Calculated properties

Q: What does GGA-PBEsol give for rhombohedral HgMg₂S₄Zn in R3m (remark: without LO-TO splitting)?
A: The highest optical phonon frequency at Γ is 382 1/cm.

Q: What does MACE-MPA-0 (machine-learned potential) give for Pb2SnCd2Te5 in R3m (remark: without LO-TO splitting)?
A: The highest optical phonon frequency at Γ is 131 1/cm.

Task: estimate the PET-OMat-S (machine-learned potential) result for tetragonal HfO₄W in P4/nmm (remark: without LO-TO splitting).
Answer: highest optical phonon frequency at Γ 659 1/cm

Task: estimate the PET-MAD-S 1.6 (machine-learned potential) result for NaSnF2Cl in P21/m (remark: without LO-TO splitting).
Answer: highest optical phonon frequency at Γ 437 1/cm

Task: estimate the r²SCAN result for L12 TiAl3 in Pm-3m (-2% uniaxial strain along [110]) (remark: without LO-TO splitting).
Answer: highest optical phonon frequency at Γ 377 1/cm

Task: estimate the BLYP result for a sheet of CdBr2 (-1% uniaxial strain in its plane, at right angles to a shortest lattice vector) (remark: without LO-TO splitting).
Answer: highest optical phonon frequency at Γ 162 1/cm

Q: What does GGA-PBEsol give for rhombohedral Cu₂Pt₂Zn in R3̄m (remark: without LO-TO splitting)?
A: The highest optical phonon frequency at Γ is 245 1/cm.

Q: What does MACE-MPA-0 (machine-learned potential) give for Zn2LuSbO6 in C2/m (remark: without LO-TO splitting)?
A: The highest optical phonon frequency at Γ is 721 1/cm.

Task: estimate the rVV10 result for monoclinic C₈H₇NO₂ in P2₁ (under 0.5 GPa) (remark: without LO-TO splitting).
Answer: highest optical phonon frequency at Γ 3294 1/cm

Q: What does rev-vdW-DF2 give for trigonal BiGeLiTe₃ in P3m1 (remark: without LO-TO splitting)?
A: The highest optical phonon frequency at Γ is 214 1/cm.

Task: estimate the SevenNet-0 (machine-learned potential) result for orthorhombic Ag₂GeO₄Sr in I222 (remark: without LO-TO splitting).
Answer: highest optical phonon frequency at Γ 618 1/cm

Task: estimate the HSE result for Pb2CdBi2 in I4/mmm (remark: doubtful: it relaxed to a cell whose proportions differ from the given one's by over 8%; without LO-TO splitting).
Answer: highest optical phonon frequency at Γ 98 1/cm

Task: estimate the PET-OMat-S (machine-learned potential) result for LiMgSc8Cd2Zn4 in P2/m (remark: without LO-TO splitting).
Answer: highest optical phonon frequency at Γ 351 1/cm

Task: estimate the SevenNet-l3i5 (machine-learned potential) result for ScAu6Bi in P4/mmm (remark: doubtful: it relaxed to a cell whose proportions differ from the given one's by over 8%; without LO-TO splitting).
Answer: highest optical phonon frequency at Γ 192 1/cm

Task: estimate the MACE-MPA-0 (machine-learned potential) result for Mg5Zr4 in I4/mmm (remark: without LO-TO splitting).
Answer: highest optical phonon frequency at Γ 226 1/cm

Q: What does GGA-PBEsol give for tetragonal C₄MoNb₃ in I4/mmm (remark: without LO-TO splitting)?
A: The highest optical phonon frequency at Γ is 624 1/cm.